First-principles data

crystal  system  method  remark  Bader effective charge of tungsten in the ground state [e]  final-state partial charge on W from Bader analysis, including the charge of the core hole [e]
clean (110) surface of tungsten  surface W atom (bonded to 10 W, and to 2 C and Mg of the adsorbate; 0.2 Å above the adsorbate-free surface's top heavy atom; one of 2 alike) beside intact adsorbed MgCp2, coverage 0.88 per nm²  r2SCAN on r2SCAN+rVV10 geometries  partly dissociated, with a bond stretched by over 18%  0.21  -0.40